Calculated properties

Mn8Ga2Al7Sn in P4/nmm | r2SCAN | energy of formation: -0.23 eV/atom
Fe3AlTe2 in P63/mmc, (0001) surface | r2SCAN | work function: 4.69 eV
NbGa2 in Cmmm, No. 65 | r2SCAN | bulk modulus: 139 GPa
chalcopyrite BeSiAs2 in I-42d, No. 122 | an optimally tuned hybrid with spin-orbit coupling | calculated band gap: 1.71 eV
(31-1)-oriented La4Nd2O9 surface in C2/m, No. 12 | r2SCAN (remark: about 0.9 eV more on a face of like energy; 4f levels left out) | semilocal electron affinity: 1.04 eV | semilocal ionisation energy: 5.25 eV
Na2InGaTe4 in I-4, No. 82 | HSE06+D3 | volume: 32.9 Å³/atom
garnet-type Na3Sc2V3O12 | r2SCAN | energy of formation: -2.89 eV/atom
Mg7Be15In2Te24 in P1, No. 1 | HSEsol | volume: 25.7 Å³/atom
(100)-oriented NaAu3Hf2O6 surface in C2/m, No. 12 | r2SCAN | ionization energy: 5.32 eV
YNb3O6 in Cm, No. 8, neutral Nb monovacancy | PBEsol | change of the net moment by a vacancy: 1 μB
(010)-oriented NaNi17CuIn36Sn5 surface in P1, No. 1 | r2SCAN | adsorption energy of whole CO2 in r2SCAN: -0.09 eV
LiMg7Hg7TcSe8S8 in Pm, No. 6 | r2SCANh | volume: 25.4 Å³/atom
BaNiP in P63/mmc | r2SCAN | density: 5.71 g/cm³ | energy above competing phases: 160 meV/atom | cohesive energy: 4.21 eV/atom | states at Fermi level: 0.74 per eV per atom
Cr22VReO72 in Pm | r2SCAN+rVV10 | calculated band gap: 0.34 eV
Gd7Cu16MgO32 in P1, No. 1 | r2SCAN+U (remark: the magnetic order is undecided) | net moment: 1.00 μB/atom
Mg3CdIn5Ga3S16 in P1, No. 1 | r2SCAN | energy of formation: -0.96 eV/atom
Ru4ZnAl2Sn in P4/mmm, No. 123 | r2SCAN+rVV10 | net moment: 0.00 μB/atom
zinc-blende ZnTe | r2SCAN+rVV10 | bulk modulus: 52 GPa; vs expt.: bulk modulus = 51 GPa (cubic ZnS type, mean cation polyhedral modulus, equals crystal's by symmetry)
GdTiNbO6 in P21/c | HSE06 | calculated least direct gap: 5.08 eV
Pb15RhS32 in P1, No. 1 | HSE06 | volume: 23.9 Å³/atom
(CH4)12(CSe2) in C2, No. 5 | HSE06 | calculated band gap: 4.12 eV
RhTc2O6 in P-31m | r2SCAN | volume: 10.3 Å³/atom
Ni2GaO4 in Fd-3m, No. 227 | r2SCAN | shear modulus: 53 GPa | Young's modulus: 148 GPa
Sc4GaTe3 in P2/c, No. 13 | r2SCAN | volume: 24.7 Å³/atom
(02-21)-oriented LuTa4Re3Os2 surface in R-3m, No. 166 | r2SCAN | surface energy: 3.32 J/m2
Hf5Nb2C6O2 in R-3m, No. 166 | r2SCAN | energy of formation: -1.45 eV/atom
TiB in Cmmm, No. 65 | r2SCAN | net moment: 0.00 μB/atom
Ti8Ru13Ge7 in R3m, No. 160, neutral Ti monovacancy, Ti-rich | r2SCAN | defect formation energy: -0.63 eV
Cd(OH)F in R3m, No. 160 | r2SCAN+rVV10 | shear modulus: 13 GPa | Young's modulus: 36 GPa
Gd2MgO2Se2 in R-3m | r2SCAN | net moment: 0.00 μB/atom
(100)-oriented double perovskite Ca2FeTaO6 surface | r2SCAN+U | surface energy: 1.32 J/m2
KSr15Ir8Ta8O48 in R3, No. 146, neutral O monovacancy, O-rich | r2SCAN | defect formation energy: 3.60 eV